First-principles data

- MgHf2Rh4Zn [R-3m], neutral Rh-on-Zn antisite, 32-atom cell: DFT (r2SCAN) (remark: doubtful) electronic density of states near the Fermi level (within about 0.4 eV) 0.350 states/eV per atom
- HfPd4Au4 [I4/mmm], (110) surface, 12.2 Å film: vdW-DF3-opt2 (remark: doubtful: it includes the strain energy of another functional's geometry) specific surface energy 1.35 J/m^2
- NbIr [Pmma], Zn substituting for Ir (site 1 of 2), 1 in 12: hybrid DFT (HSE06) energy of substitution 1.26 eV
- MoGeSi [P4/nmm], (100) surface, 5.1 Å film: r2SCAN+SOC (remark: doubtful: it includes the strain energy of another functional's geometry) specific surface energy 2.10 J/m^2
- Y2Ni2O7 [Fd-3m], S substituting for O (next to 2 Ni), 1 in 28: vdW-DF2 (remark: doubtful: it includes the strain energy of another functional's geometry) energy of substitution 3.23 eV
- rhombohedral Pd₂Ni₂Zn₃ (100) [R3̄m, #166], 10.0 Å film: DFT (r2SCAN) electron work function 4.38 eV
- orthorhombic Ni₆Cu₇Al [Amm2, #38], Au-for-Ni substitution (site 6 of 6), 16.7% Au: DFT (r2SCAN) electronic density of states near the Fermi level (within about 0.4 eV) 0.730 states/eV per atom, degree of spin polarisation around EF -44.00 %, max. atomic spin moment ms 0.602 Bohr magnetons
- HfTi2Ni2Si3 [Pm], Cu substituting for Ni (5-fold site), 1 in 8: r2SCAN-L (remark: doubtful: it includes the strain energy of another functional's geometry) energy of substitution 0.74 eV
- Cr5Ir [P4/mmm], (110) surface, 8.0 Å film: DFT (PBEsol) (remark: doubtful) net magnetic moment μ 0.26 Bohr magnetons per atom
- rhombohedral RbTlS₂O₈ [R32, #155], Se-for-S substitution, 1 in 8: hybrid DFT (HSE06) calculated widest DOS gap near the Fermi level EF 3.788 eV, calculated highest occupied to lowest unoccupied eigenvalue gap 3.788 eV
- monoclinic AsNbO₄ [Pc, #7]: hybrid DFT (HSE06) calculated widest DOS gap near the Fermi level EF 3.229 eV, calculated highest occupied to lowest unoccupied eigenvalue gap 3.229 eV
- trigonal ordered Ta₂.₅Nb₁.₅CN [P3m1, #156], neutral N-site vacancy (next to 6 Ta), 48-atom cell, from the pure elements: hybrid DFT (HSE06) (remark: doubtful: it includes the strain energy of another functional's geometry) formation energy E_f 3.30 eV